Q: What does DLPNO-CCSD(T)/CBS//B3LYP-D4 plus ωB97M-V/SMD solvation give for HF-mediated B–O bond cleavage of [BF₃-OH]⁻ in water (3 extra explicit H2O, [etchant] = 1 M, direct route, no adduct) (remark: this method missed its lab check; the change with temperature is unreliable)?
A: The log10 k (Eyring, per bond, k in s⁻¹, 80 °C, 1 M etchant) is -3.8.

Task: estimate the scalar-relativistic ωB97M-V result for a single gas-phase pair of neutral H and Rh atoms (lowest-energy electronic solution found, vs. two non-interacting atoms) (remark: not checked against measurements).
Answer: interaction energy at a separation of 1.2 Å -1.359 eV and interaction energy at a separation of 1.3 Å -2.352 eV

Q: What does rev-vdW-DF2 give for N(CH3)2 adsorbed on Si/Ti-terminated Ti5Si3(0001) (remark: this method missed its lab check; the program warned about an electronic state)?
A: The energy of formation from CH₄(g), NH₃(g) and H₂(g) is 0.17 eV.

Q: What does one-shot HSE06 on r2SCAN+rVV10 orbitals and geometries give for a substrate-free ZrO₂ film 6 cation layers thick, cut parallel to the (110) plane of the tetragonal P42/nmc crystal (atomic oxygen chemisorbed as peroxide, 1 per side in each 26 Å² surface cell, axes of the 3.6 × 3.6 × 5.2 Å cell) (remark: not checked against measurements; it may have no barrier to the lower form; only metastable; the k-mesh can miss a band edge)?
A: The electron affinity from the bulk CBM, averaged over both surfaces is 3.02 eV.

Task: estimate the optB88-vdW//r2SCAN+rVV10 result for the reaction [C4H12NSi]* + Ru(cymene)(chd) → [C4H12NSi]Ru(cymene)* + chd (Ru(cymene)(chd) = (1,3-cyclohexadiene)(p-cymene)ruthenium) at a full inhibitor layer of bis(dimethylamino)dimethylsilane (bound by SiMe2(NMe2)2 + H* → SiC4H12N* + C2H7N; 0.7 per nm²) on methylated amorphous SiO₂ with 2.8 Si-CH₃/nm² and 1.4 OH/nm² (model of SiOCH) (1.45 nm² supercell) (remark: not checked against measurements; from a constrained structure, not a true saddle; one patch of a glass that a learned potential made; the products lie above the transition state; the slab may have a lower form; the top may be a constrained point on the way into the layer).
Answer: apparent barrier (transition state vs. separated reactants) 1.20 eV

Task: estimate the ωB97M-V//ωB97X-D3(BJ) result for gaseous Hf(MeCp)(NMe2)3 (name: tris(dimethylamido)(methylcyclopentadienyl)hafnium).
Answer: contribution of nitrogen 2p atomic orbitals to the molecular orbital that loses an electron on vertical ionization 70 %, contribution of hydrogen 1s atomic orbitals to the molecular orbital that loses an electron on vertical ionization 16 %, contribution of carbon 2p atomic orbitals to the molecular orbital that loses an electron on vertical ionization 9 % and √⟨r²⟩ of the orbital emptied upon vertical ionization 2.1 Å

Q: What does r2SCAN+rVV10//rev-vdW-DF2 give for SiF4 adsorbed on Si-terminated TaSi2(10-12) (remark: the same calculation in rev-vdW-DF2 missed its lab check)?
A: The adsorption energy (negative values indicate binding) is -0.27 eV and the energy of formation from HF(g), SiH₄(g) and H₂(g) is -5.80 eV.

Q: What does a collision-limit estimate on CCSD(T)//PBE0-D3(BJ) with Lindemann falloff give for the gas-phase reaction chd → cyclo[CH2CHCHCHCHCH] + H (chd: 1,3-cyclohexadiene) (remark: not checked against measurements)?
A: The log10(k_max / s⁻¹) at 300 °C in 100 Pa N₂, with k_max an upper bound on the rate constant is -12.3.

Q: What does PBE0-D3(BJ) give for gaseous RhCp(C2H4)(CO)?
A: The dipole moment is 2.03 D, the energy of the highest occupied molecular orbital is -5.89 eV, the theoretical ΔE_HOMO-LUMO is 5.17 eV, the zero-point vibrational energy is 387.1 kJ/mol, the standard entropy S° at 298 K is 413 J/(mol K) and the harmonic frequency of the strongest IR band is 2088 cm-1.

Q: What does r2SCAN + spin-orbit coupling give for B4 Lu1 Ni1 (Pbam, No. 55) (geometry optimized at the r²SCAN level, axis convention c < a < b)?
A: The ρ₀λ product along a (constant mean free path approximation) is 19.8 ×10⁻¹⁶ Ω m², the ρλ along the b axis at constant λ is 33.0 ×10⁻¹⁶ Ω m², the product of bulk resistivity and electron mean free path for current along c, with constant mean free path is 10.7 ×10⁻¹⁶ Ω m² and the ρ0λ from the directionally averaged conductivity in the constant-mean-free-path approximation is 17.2 ×10⁻¹⁶ Ω m².

Q: What does a collision-limit estimate on r2SCAN-D4//PBE0-D3(BJ) give for the gas-phase reaction SnH3(OMe) → SnH3 + OMe (remark: not checked against measurements)?
A: The log₁₀ of the upper-bound high-pressure-limit rate coefficient in s⁻¹ at 200 °C is -14.8, the log₁₀ of the upper-bound high-pressure-limit rate coefficient in s⁻¹ at 300 °C is -9.1 and the log₁₀ of the upper-bound high-pressure-limit rate coefficient in s⁻¹ at 400 °C is -5.1.

Q: What does r2SCAN+rVV10 give for acetone adsorbed on bare Ru(0001) (molecular adsorption, coverage 0.99 nm⁻²)?
A: The net Bader charge of the adsorbate is -0.54 e and the change in work function on adsorption (ΔΦ) is -0.79 eV.

Task: estimate the DD-r2SCAN result for an Ag substitutional neighboring the H interstitial in Si (elemental silicon) (total spin moment of 2 μB in the 0 charge state and 1 μB in the -1 charge state) (remark: the spin is unsure; such barriers missed their lab check, and real ones can be far lower).
Answer: Marcus activation energy for electron capture by the defect in charge state 0 0.13 eV and Marcus hole-capture barrier, q = -1 0.72 eV

Q: What does rev-vdW-DF2 with HSE06 band edges give for Na incorporated on the Sc sublattice in Al7 N8 Sc1 (Cm, No. 8) (ordered alloy, chemical potentials referenced to the elemental phases) (remark: not checked against measurements)?
A: The defect formation energy at mid-gap is 5.80 eV and the energetically most favorable charge state, Fermi level halfway between VBM and CBM is -2 e.

Task: estimate the ωB97M-V//ωB97X-D3(BJ) result for the MoI⁻ + I dissociation channel of isolated MoI₂⁻ (remark: not checked against measurements).
Answer: energy of dissociation at 0 K 3.98 eV

Q: What does r2SCAN-D4//ωB97X-D3(BJ) give for the gas-phase ion-pair formation e⁻ + AlHMeCl → AlHMe⁺ + Cl⁻ + e⁻ (remark: not checked against measurements)?
A: The thermochemical threshold Eth(0 K) is 8.30 eV.

Q: What does ωB97M-V/SMD//B3LYP-D4 give for the reaction of the OH⁻ anion with Sn(OH)₃–OSn(OH)₃ (model compound for SnO₂) that cleaves the Sn–O linkage in water (no further explicit waters, etchant at 1 mol/L, hydrolysis) (remark: this method missed its lab check; the metal has fewer neighbors than in many solids, so may react far more easily than its film; the metal may hold too few waters; with so few waters the separated reactants lie too high, so the etchant seems too reactive; ωB97M-V's barriers on metals are below measured ones; forms with a further bridge, which can be much lower, were left out)?
A: The effective activation Gibbs energy at 25 °C (maximum rise above the lowest preceding minimum, reactants included) is 98.9 kJ/mol and the log10 k (Eyring, per bond, k in s⁻¹, 25 °C, 1 M etchant) is -4.5.

Task: estimate the B2GP-PLYP-D3(BJ)//ωB97X-D3(BJ) result for the gas-phase dissociation SiMe(NEt2) → SiMe + NEt2 (remark: not checked against measurements).
Answer: bond dissociation energy (BDE) at 0 K 3.99 eV

Task: estimate the detailed balance with unit sticking on optB88-vdW//rev-vdW-DF2 result for a CH₃F adsorbate on γ-phase TiAl(110) with Al termination (remark: the same calculation in rev-vdW-DF2 missed its lab check on binding energies).
Answer: log10 of the thermal desorption rate constant k_des in s⁻¹ at 200 °C 11.8, log10 of the thermal desorption rate constant k_des in s⁻¹ at 300 °C 12.2 and log10 of the thermal desorption rate constant k_des in s⁻¹ at 400 °C 12.4

Q: What does PBE0-D3(BJ) on r2SCAN+rVV10 geometries give for the reaction B-C + H2 → B-H + H-C of one molecule with one B-C bond in amorphous SiBCN containing 8 atomic percent hydrogen (modeled as Si₂₈B₂₄N₅₄C₈H₁₀) (one representative reaction site, r(B–C) = 1.61 Å, first shell of attacked B: 2 N + 1 C, of leaving C: 1 B + 3 Si, at 102°, 110° and 132° from the C–B bond) (remark: the same calculation in r2SCAN+rVV10 missed its lab check on reaction energies; the glass is a bond-switching model; this glass's gap and easiest reactions may be those of defects)?
A: The product-state energy with the free molecule plus empty glass as the zero of energy (negative = more stable) is 0.16 eV.

Task: estimate the ωB97M-V//ωB97X-D3(BJ) result for the unimolecular decomposition of InO(OH)(g) to In(OH)(g) and O(g) (remark: not checked against measurements).
Answer: bond dissociation energy (BDE) at 0 K 2.23 eV

Q: What does r2SCAN + spin-orbit coupling give for Al3 Hf2 (Fdd2, No. 43) (geometry optimized at the r²SCAN level, axis convention c < a < b)?
A: The Sharvin conductance per unit area through the (001) plane is 0.492 ×10¹⁵ S/m², the Sharvin conductance per unit area through the (100) plane is 0.376 ×10¹⁵ S/m², the Sharvin conductance per unit area through the (010) plane is 0.327 ×10¹⁵ S/m², the Sharvin conductance per unit area through the (110) plane is 0.354 ×10¹⁵ S/m², the Sharvin conductance per unit area through the (101) plane is 0.459 ×10¹⁵ S/m² and the Sharvin conductance per unit area through the (011) plane is 0.471 ×10¹⁵ S/m².

Task: estimate the r2SCAN with half a core hole result for an O atom (of a hydroxyl; neighbours In at 2.17 Å (which has 6 O), In at 2.24 Å (6 O), In at 2.28 Å (6 O); H at 0.988 Å; 0.99 Å from the defect) at interstitial H (charge +1; as a hydroxyl; nearest metals In at 2.3 Å, Ga at 2.6 Å, In at 2.6 Å, In at 2.7 Å and Ga at 2.9 Å) in amorphous In-Ga-Zn-O (In:Ga:Zn = 2:2:1) (remark: such values missed their lab check; a learned potential made the glass).
Answer: O K-edge XANES onset shift (same atom, with defect minus without) 1.97 eV and defect-induced shift of the same atom's O K-edge absorption centroid 1.57 eV

Task: estimate the harmonic transition-state theory on rev-vdW-DF2 result for CCCC* dissociation into CCC* and C* on Ir(211) (remark: this method missed its lab check on barriers).
Answer: base-10 logarithm of the forward reaction rate constant in s⁻¹ at 200 °C 0.4, base-10 logarithm of the forward reaction rate constant in s⁻¹ at 300 °C 2.6, base-10 logarithm of the forward reaction rate constant in s⁻¹ at 400 °C 4.1 and lg(k_rev/s⁻¹) at 300 °C, site-normalised, unit coverages 1.3